transfer of CH$_{2}$CHCCH$_{2}$ from adsorbed Rh(CH$_{2}$CHCCH$_{2}$) to the Rh(211) surface, leaving a Rh adatom by RPBE//rev-vdW-DF2 -> E$_{TS}$ − E$_{IS}$, with the adsorbed reactant as initial state 0.68 eV
unpassivated (010)-oriented NiSi (Pnma axes, with b the smallest lattice constant), inhibitor layer of butanethiol (bound by BuSH → C4H9S* + H*), 1.13 nm² supercell by RPBE//r2SCAN+rVV10 (remark: r2SCAN+rVV10 missed its lab check on layers' densities and losses; the slab has a lower form) -> saturated surface coverage, with filling stopped when sites run out or the energy gain per further molecule is more than 1.6 eV below that of the first 4.4 molecules per nm²
the aqueous reaction NH2OH + Si(NH2)3(N(SiH3)2) → Si(NH2)3(ONH2) + SiH3(NHSiH3), undissociated molecules at 1 mol/L in pure water, no explicit solvent by PBE0-D3(BJ)/SMD//B3LYP-D4 (remark: checked against only a few measurements) -> Gibbs free energy of reaction at 25 °C -22.2 kJ mol⁻¹
amorphous SiO2, one triplet O2 molecule, at one cell's bottleneck, in a ring of 8 Si and 8 O atoms, centred 2.06 Å from the nearest atom of the undisturbed glass, closest contact O to O 2.56 Å by transition-state theory on r2SCAN+rVV10 (remark: not checked against measurements; a learned potential made the glass; the search can miss sites where the gas takes an electron or reacts; uncertain by an order of magnitude or more) -> log10(P in mol/m/s/Pa) for the given cell, dilute-gas regime, 25 °C -26.5, log10(P in mol/m/s/Pa) for the given cell, dilute-gas regime, 200 °C -22.4, log10(P in mol/m/s/Pa) for the given cell, dilute-gas regime, 400 °C -20.2, log10(P in mol/m/s/Pa) for the given cell, dilute-gas regime, 900 °C -17.9
wurtzite Al0.75Sc0.25N with La on 8.33% of the cation sites, (0001) film at -3% biaxial strain, one quasi-random Al32Sc12La4N48 cell by r2SCAN+rVV10 -> V per cation 23.14 Å³, c/a ratio 1.641, mean wurtzite u value 0.3801, mean in-plane stress (tensile positive) -9.8 GPa
surface reaction CCCCC(a) → CCC(a) + C2(a) over Al-terminated TiAl(110) (γ phase) by harmonic transition-state theory on r2SCAN+rVV10//rev-vdW-DF2 (remark: the same calculation in rev-vdW-DF2 missed its lab check on barriers; the saddle has no imaginary mode on a rigid slab; the barrier may be too low, as DFT didn't follow the whole path; the slab's lower magnetic state isn't used) -> log₁₀ of the forward rate constant k$_{f}$ (s⁻¹) at 200 °C -0.8, log₁₀ of the forward rate constant k$_{f}$ (s⁻¹) at 300 °C 1.7, log₁₀ of the forward rate constant k$_{f}$ (s⁻¹) at 400 °C 3.4, base-10 logarithm of the per-site reverse rate constant in s⁻¹ at 300 °C and unit coverages 2.3
GaN (gallium(III) nitride), carbon interstitial by DD-RSH-CAM (remark: a lower state may be missing; this method missed its lab check) -> transition level ε(0/−) measured from the VBM 3.47 eV, transition level ε(0/−) measured down from the CBM 0.17 eV
Br-covered Si(100) at 5.1 Br atoms/nm², starting from the clean p(2×2) buckled-dimer surface, reaction 1/2 Br2(g) → Br(surface), 1.18 nm² surface cell by RPBE//r2SCAN+rVV10 (remark: r2SCAN+rVV10 missed its lab check on metals) -> mean energy of reaction for building up this coverage from zero -1.95 eV, coverage-averaged reaction energy, 3.4 nm⁻² → this coverage -1.88 eV
aqueous cleavage of the Si-N bond of Si(NH2)2F-NHSiH3 (a cluster model of silicon nitride) by HO2⁻ (keeping its O-O bond), plus 3 explicit H2O, etchant conc. 1 M, proceeding associatively by ωB97M-V/C-PCM//B3LYP-D4 (remark: this method missed its lab check; in ωB97M-V/SMD it lies below a neighboring minimum, so is no barrier from that side) -> relative Gibbs energy of TS2 (hydrogen transfer, 25 °C, separated reactants as zero) 28.7 kJ mol⁻¹
wurtzite Al0.67Sc0.33N with B on 4.17% of the cation sites, stress-free, one quasi-random Al30Sc16B2N48 cell, uniform polarization reversal through the layered hexagonal structure by r2SCAN+rVV10 (remark: not checked against measurements) -> polarization reversal barrier 113.1 meV per formula unit, energy difference between the reversed and initial states at fixed dopant positions 1.6 meV per formula unit
monoclinic hafnium dioxide [P2$_{1}$/c], hydrogen interstitial complexed with a native oxygen interstitial, defect charge +1, O site with CN = 3, C1 point symmetry by HSE06 at r2SCAN's lattice -> H–O bond length at the defect 0.972 Å, H...O separation between the hydrogen of the defect and the closest acceptor it points towards 1.865 Å, O-O bond distance at the defect site 1.457 Å
the Au adatom on Al/Au-terminated P21/m AuAl(10-1), ideal cut, lowest-energy termination, cell with β = 92° by r2SCAN + transition-state theory with r2SCAN vibrations (remark: this method missed its lab check on pure metals' adatoms; a lower path may exist; may depend on the cell's size; this ideal face wouldn't be stable in equilibrium) -> log10 D$_{defect}$ (cm²/s) at 300 °C, ⊥ [010] -6.9
low-density amorphous structure of InGaZnO$_{4}$ at 5.53 grams per cubic centimetre, In atom (with a share of the trapped electrons; neighbours O at 2.22, 2.23 and 2.26 Å; H at 1.82 Å; nearest metal In at 2.84 Å; 1.82 Å from the defect) at an O vacancy holding one H (charge -1; as H on metal; the missing O was bonded to 4 In; nearest metals In at 1.9 Å, In at 2.0 Å, In at 2.5 Å, In at 2.7 Å and Ga at 3.6 Å) by DFT (r2SCAN) (remark: not checked against measurements; a learned potential made the glass; metals trap two of the electrons, and in HSE06 such forms are almost never as stable as charge +1; includes a lasting rearrangement of the glass; without the cell's charged background, about 0.2 eV higher per unit of positive charge; with the core hole its sign may differ) -> In 1s binding energy shift without final-state effects, relative to the In average in the defect-free film 0.34 eV, initial-state In 1s core-level shift (CLS) from the same atom's binding energy in the pristine structure -0.07 eV
cubic diamond (carbon), substitutional arsenic, defects of charge +1 at 1 × 10²⁰ cm⁻³, no scattering by free electrons or holes by r2SCAN + T-matrix and Boltzmann transport (remark: this method missed its lab check on dopants that give free carriers) -> phonon thermal conductivity at 300 K with mean free paths limited to 20 nm by boundary scattering 63.3 W/mK, phonon thermal conductivity at 300 K with mean free paths limited to 100 nm by boundary scattering 171 W/mK, phonon thermal conductivity at 300 K with mean free paths limited to 1000 nm by boundary scattering 326 W/mK
the gas-phase addition MoOCl4 + H2O → Mo(OH)2Cl4 by ωB97M-V//ωB97X-D3(BJ) -> Eckart-barrier tunneling enhancement factor at the highest saddle point at 100 °C 4, Eckart-barrier tunneling enhancement factor at the highest saddle point at 200 °C 2.2, Eckart-barrier tunneling enhancement factor at the highest saddle point at 300 °C 1.7, Eckart-barrier tunneling enhancement factor at the highest saddle point at 400 °C 1.5
O-vacancy defect with NH added, near the a-SiO$_{2}$/a-InGaZnO$_{4}$ heterointerface, distance from interface 1 into the amorphous InGaZnO$_{4}$: 0.8 Å by hybrid DFT (HSE06) (remark: one site in one model; not checked against measurements) -> binding energy with respect to a gas-phase NH radical, positive when bound, with charge q = +1 before and after 4.54 eV, binding energy with respect to a gas-phase NH radical, positive when bound, with charge q = 0 before and after 6.16 eV
perovskite-type SrTiO$_{3}$ co-doped on the Ti sublattice with 1 In and 1 Nb per 4 formula units, lowest-energy configuration found, zero stress, space group P1, pseudocubic axes with a ≤ b ≤ c by DFT (LDA) (remark: not checked against measurements; functionals disagree on how polar it is; omits the quantum motion that keeps real SrTiO3 non-polar; includes local shifts around the defects) -> mean polar off-centring of titanium along the a axis 0.051 Å, b component of the average Ti polar displacement 0.043 Å, avg. Ti polar shift ∥ c 0.010 Å
Ni3Sb [Pmmn], (101) top surface, current along [010], single crystal with fully diffuse surfaces, with the a axis shorter than b by r2SCAN + a Boltzmann size-effect model (remark: not checked against measurements; its bulk resistivity comes from a calculation that missed its lab check) -> line resistivity at 295 K (5 nm CD, aspect ratio 1) 42.4 μΩ·cm, line resistivity at 295 K (10 nm CD, aspect ratio 1) 28.6 μΩ·cm, line resistivity at 295 K (20 nm CD, aspect ratio 1) 21.6 μΩ·cm
amorphous ternary oxide containing indium and gallium in a mole ratio of 3 to 1, In atom (neighbours O at 2.17, 2.24, 2.24, 2.24 and 2.31 Å; nearest metal Ga at 2.96 Å; 1.95 Å from the defect) with the most spin in its sphere at an O vacancy holding one H (charge 0; as H on metal; the missing O was bonded to 4 In; nearest metals In at 1.9 Å, In at 2.0 Å, In at 2.4 Å, In at 3.8 Å and In at 3.8 Å) by LAK on r2SCAN geometries (remark: not checked against measurements; a learned potential made the glass; it may ionize in a larger cell; the isotropic part lacks core polarization; this form is never the stable one in HSE06) -> ¹¹⁵In hyperfine tensor average (A$_{xx}$ + A$_{yy}$ + A$_{zz}$)/3 4155 MHz, smallest-magnitude principal value of the ¹¹⁵In hyperfine tensor 4080 MHz, ¹¹⁵In hyperfine coupling tensor principal component (intermediate in magnitude) 4082 MHz, ¹¹⁵In hyperfine coupling tensor principal component (largest in magnitude) 4302 MHz
GaCl$_{3}$ on the fluorinated (111) surface of bixbyite In$_{2}$O$_{3}$ carrying 10.1 F atoms per nm², molecularly adsorbed at 0.56 per nm² by rev-vdW-DF2//r2SCAN+rVV10 (remark: not checked against measurements; one of several forms of this termination; counts from the monomer, though the vapour can be largely dimers; a bond of the surface opens) -> adsorption energy (negative if bound) -1.73 eV
monoclinic gallia, aluminum dopant on a gallium site complexed with a native oxygen interstitial, charge -1, spin 1/2, on the Ga site with 6 O at a mean 2.00 Å, about C1 symmetry, nucleus: Ga with 5 O at 1.86 to 1.99 Å, 1.99 Å from the atom with the most spin by DD-PBE0 on HSE06 geometries (remark: this charge is never the stable one) -> e²qQ/h for ⁶⁹Ga -16.8 MHz, site spin magnetisation (Voronoi-cell integration) -0.010 electrons
gaseous As(O)H2, name: dihydridooxoarsenic by binary-encounter-Bethe (BEB) theory on Hartree-Fock orbitals with an ωB97M-V threshold (remark: not checked against measurements; its ionization threshold is unsure) -> ionization rate constant K$_{iz}$ for Maxwellian electrons at T$_{e}$ = 2 eV 1.4e-16 m³/s, ionization rate constant K$_{iz}$ for Maxwellian electrons at T$_{e}$ = 3 eV 1.1e-15 m³/s, ionization rate constant K$_{iz}$ for Maxwellian electrons at T$_{e}$ = 5 eV 7.4e-15 m³/s, ionization rate constant K$_{iz}$ for Maxwellian electrons at T$_{e}$ = 10 eV 3.8e-14 m³/s
In-Ga-Zn oxide (amorphous, 4:1:1 metal atomic ratio), In atom (bonded to 5 O; 3.80 Å from the defect) at an O vacancy holding one H (charge +1; as H on metal; the missing O was bonded to 1 In and 2 Ga; nearest metals Ga at 1.8 Å, In at 2.3 Å, Ga at 2.7 Å, In at 3.6 Å and In at 3.6 Å) by DFT (r2SCAN) (remark: not checked against measurements; a learned potential made the glass; without the cell's charged background, about 0.2 eV higher per unit of positive charge; with the core hole its sign may differ) -> In 1s binding energy shift without final-state effects, relative to the In average in the defect-free film -0.02 eV, initial-state In 1s core-level shift (CLS) from the same atom's binding energy in the pristine structure 0.00 eV
hydrogenated amorphous silicon carbonitride (SiCN:H) with 39% H (modelled as Si36N22C28H54), one N2 molecule, at one cell's bottleneck, centred 2.04 Å from the nearest atom of the undisturbed glass, closest contact N to H 2.09 Å, at the transition state by r2SCAN+rVV10 (remark: the glass is a bond-switching model; the top is approximate, as no saddle converged) -> QTAIM charge of the molecule -0.05 e, bond distance within the molecule 1.113 Å, maximum displacement d$_{max}$ of any glass atom 0.55 Å, E$_{strain}$ (glass) 0.19 eV
*WCl$_{6}$ + *Si → *WCl$_{5}$ + *SiCl on W(110) by harmonic transition-state theory on r2SCAN+rVV10//rev-vdW-DF2 (remark: the same calculation in rev-vdW-DF2 missed its lab check on barriers; the path may rise further; only an estimate, as no saddle converged) -> 200 °C forward rate constant per site at unit coverages, log10(k/s⁻¹) 11.0, 300 °C forward rate constant per site at unit coverages, log10(k/s⁻¹) 11.2, 400 °C forward rate constant per site at unit coverages, log10(k/s⁻¹) 11.3, base-10 logarithm of the per-site reverse rate constant in s⁻¹ at 300 °C and unit coverages -17.8
amorphous ternary oxide containing gallium and zinc in a mole ratio of 1 to 1, Zn atom (neighbours O at 1.93, 1.94, 1.96 and 2.28 Å; nearest metal Zn at 2.84 Å; 2.06 Å from the defect) at an O vacancy (charge +1; the missing O was bonded to 1 Ga and 3 Zn; nearest metals Zn at 1.9 Å, Zn at 2.0 Å, Zn at 2.1 Å, Ga at 2.1 Å and Ga at 3.2 Å) by DFT (r2SCAN) (remark: a learned potential made the glass; this form is never the stable one in HSE06) -> l = 0 component of the spin population in the atom's PAW augmentation sphere 0.014 electrons, p component of the local spin magnetization in the PAW sphere 0.015 electrons, local d spin magnetization in the PAW sphere 0.007 electrons
heavily antimony-doped silicon (Fd-3m, 3.12% of sites substituted, 1.5×10²¹ cm⁻³), periodic neutral impurities, r2SCAN lattice of the undoped host, spin-orbit coupling neglected by TASK on r2SCAN geometries (remark: the same calculation in HSE06 missed its lab check) -> calculated change in the gap between the host-like VBM and CBM on doping -0.059 eV
Cl-covered Si(001)-2×1, strained by −1.5% in its plane, reaction Ge (second layer) + Si (top layer) → Ge (top layer) + Si (second layer) (direct exchange between the top two layers; the two bonded atoms swap places directly, with no adatom or vacancy to help), 2.29 nm² surface cell by transition-state theory on r2SCAN+rVV10 (remark: not checked against measurements) -> log10 k (k in s⁻¹) at 400 °C -12.9, log10 k (k in s⁻¹) at 600 °C -6.8, log10 k (k in s⁻¹) at 800 °C -3.0, log10 k (k in s⁻¹) at 1000 °C -0.4
oxygen-deficient B-doped rutile TiO$_{2}$ (2 Ti-site B and 1 O vacancy in 12 f.u.), relaxed to zero stress, lowest-energy configuration sampled, SG P1 by r2SCAN+rVV10 (remark: not checked against measurements; the rutile cell is partly reconstructed; the rutile cell can't hold a distortion that may lower it) -> mean distance between titanium and its coordinating neighbours 1.929 Å, shortest bond distance involving titanium 1.739 Å, effective coordination number (ECoN) of Ti 5.4, maximum displacement of titanium atoms from their ideal sites 0.32 Å, mean distance between boron and its coordinating neighbours 1.439 Å, shortest bond distance involving boron 1.386 Å
the gas-phase ion-pair formation e⁻ + Rh(O)H2 → Rh(O)H⁺ + H⁻ + e⁻ by ωB97M-V//ωB97X-D3(BJ) (remark: not checked against measurements) -> thermochemical reaction threshold ΔE(0 K) 10.81 eV
zinc-blende AlP [F-43m], interstitial Na by r2SCAN with HSE06 band edges + a hydrogenic model with r2SCAN's band mass (remark: a lower state may be missing) -> transition level ε(+/0) measured from the VBM 2.23 eV, transition level ε(+/0) measured down from the CBM 0.05 eV
two-atom system of uncharged Be and Ti in free space, ΔE = E$_{pair}$ − ΣE_atom, lowest electronic state identified by scalar-relativistic CCSD(T) (remark: not checked against measurements) -> interaction energy ΔE$_{int}$ at 0.7 Å 90.48 eV, interaction energy ΔE$_{int}$ at 0.8 Å 54.72 eV, interaction energy ΔE$_{int}$ at 0.9 Å 33.01 eV, interaction energy ΔE$_{int}$ at 1 Å 20.28 eV, interaction energy ΔE$_{int}$ at 1.1 Å 12.94 eV, interaction energy ΔE$_{int}$ at 1.2 Å 8.718 eV